Relaxed structures from a DFT study of the aqueous equilibrium [Ga(NO3)2(H2O)4]⁺ + NO3⁻ ⇌ [Ga(NO3)3(H2O)3] + H2O; ligand, in any protonation state: nitrate

They can include metastable forms and fragments. Learned potentials proposed many of the starting structures.

A dissolved species (1 Ga, 6 H, 3 N and 12 O atoms, singlet), relaxed in B3LYP-D4 in a continuum of water:
22
pbc="F F F"
Ga -0.258 0.136 0.032
O -0.721 1.234 -1.587
N -1.074 0.861 -2.777
O -1.316 1.739 -3.591
O -1.152 -0.345 -3.049
O 2.391 -1.584 -0.517
N 2.659 -0.383 -0.385
O 1.701 0.484 -0.275
O 3.805 0.042 -0.357
O 0.091 -0.928 1.705
N 0.693 -0.563 2.794
O 0.984 0.628 2.968
O 0.944 -1.433 3.614
O -2.232 -0.023 0.433
O -0.266 -1.611 -0.887
O -0.203 1.897 0.954
H 0.224 1.74 1.833
H 0.672 -1.916 -0.923
H -2.822 -0.102 -0.338
H -2.48 -0.737 1.047
H -0.564 -1.437 -1.815
H -1.075 2.298 1.122

A dissolved species (1 Ga, 4 H, 3 N and 11 O atoms, singlet), relaxed in B3LYP-D4 in a continuum of water:
19
pbc="F F F"
Ga 0.365 -0.183 -0.077
O 1.616 -1.621 -0.914
N 2.29 -1.75 0.17
O 1.872 -0.992 1.113
O 3.218 -2.504 0.286
O -0.355 0.934 1.351
N -0.716 2.187 1.213
O -1.354 2.676 2.129
O -0.396 2.794 0.192
O -0.749 -1.695 0.586
N -2.05 -1.713 0.656
O -2.703 -0.897 -0.005
O -2.558 -2.558 1.372
O -0.816 0.107 -1.618
O 1.65 1.189 -0.746
H -1.739 -0.102 -1.337
H -0.812 1.002 -2.004
H 1.996 1.048 -1.646
H 1.241 2.079 -0.721

A dissolved species (1 Ga, 6 H, 3 N and 12 O atoms, singlet), relaxed in B3LYP-D4 in a continuum of water:
22
pbc="F F F"
Ga -0.078 -0.223 -0.023
O -1.474 1.205 -0.308
N -2.235 1.382 -1.341
O -3.128 2.211 -1.245
O -2.036 0.724 -2.371
O 2.505 1.033 -1.433
N 2.297 1.561 -0.333
O 1.23 1.255 0.337
O 3.055 2.379 0.165
O -0.65 -0.006 1.884
N 0.076 -0.108 2.956
O -0.417 0.286 4.002
O 1.211 -0.595 2.888
O 1.361 -1.547 0.394
O 0.332 -0.464 -1.94
O -1.444 -1.695 -0.182
H -0.406 -0.063 -2.455
H 1.566 -1.456 1.355
H 1.129 -2.479 0.232
H 1.154 0.051 -2.12
H -2.087 -1.744 0.548
H -1.961 -1.708 -1.008

A dissolved species (1 Ga, 6 H, 3 N and 12 O atoms, singlet), relaxed in B3LYP-D4 in a continuum of water:
22
pbc="F F F"
Ga 0.068 0.216 0.095
O -1.11 1.84 0.176
N -1.019 2.932 -0.516
O -1.964 3.705 -0.472
O 0.004 3.154 -1.178
O 1.217 -1.443 0.195
N 1.214 -2.494 -0.561
O 0.567 -2.492 -1.618
O 1.869 -3.456 -0.19
O -1.603 -0.847 0.41
N -1.912 -1.614 1.41
O -1.274 -1.533 2.469
O -2.844 -2.387 1.255
O 1.716 1.271 -0.306
O 0.419 0.457 2.036
O -0.375 -0.02 -1.838
H 1.427 2.097 -0.763
H 2.357 0.823 -0.886
H 1.352 0.37 2.3
H -0.093 -0.248 2.507
H 0.072 0.6 -2.442
H -0.087 -0.935 -2.084

A dissolved species with 12 outer waters (1 Ga, 30 H, 3 N and 24 O atoms, singlet), relaxed in B3LYP-D4 in a continuum of water:
58
pbc="F F F"
Ga -0.473 -0.365 -0.498
O -1.637 1.224 -0.158
N -1.7 2.336 -0.808
O -2.633 3.092 -0.522
O -0.852 2.602 -1.652
O 0.484 -2.182 -0.601
N 0.44 -3.088 -1.511
O -0.19 -2.895 -2.559
O 1.044 -4.138 -1.293
O -2.186 -1.453 -0.396
N -3.371 -0.919 -0.395
O -4.031 -0.999 0.647
O -3.793 -0.391 -1.414
O 1.235 0.628 -0.531
O -0.332 -0.563 1.443
O -0.66 -0.243 -2.473
H 1.449 0.948 -1.456
H 2.041 0.082 -0.232
H 0.564 -0.707 1.88
H -1.014 -1.168 1.9
H 0.103 0.274 -2.88
H -0.598 -1.166 -2.811
O -2.266 -0.144 4.793
H -1.872 0.587 4.26
H -1.617 -0.331 5.488
O -2.154 -1.912 2.679
H -2.914 -1.692 2.105
H -2.261 -1.353 3.487
O 1.985 -0.826 2.644
H 2.216 0.076 3.005
H 2.039 -1.449 3.384
O -1.314 1.679 2.909
H -0.99 0.926 2.373
H -2.217 1.849 2.55
O 0.733 3.69 -3.886
H 1.369 4.398 -3.698
H 0.039 3.797 -3.213
O 2.585 1.697 3.293
H 1.997 2.158 2.64
H 2.292 2.009 4.163
O -3.888 1.992 1.849
H -4.121 1.076 1.62
H -3.596 2.381 1.001
O 0.897 2.778 1.416
H 0.056 2.567 1.872
H 0.976 2.098 0.718
O 3.284 -0.752 0.27
H 2.948 -0.947 1.179
H 3.291 -1.607 -0.189
O 1.454 1.168 -3.104
H 1.292 2.083 -3.441
H 2.193 0.769 -3.627
O 3.481 0.022 -4.52
H 3.224 -0.841 -4.882
H 4.254 -0.168 -3.966
O 0.717 -6.207 -3.301
H 1.166 -6.977 -2.922
H 0.829 -5.505 -2.632
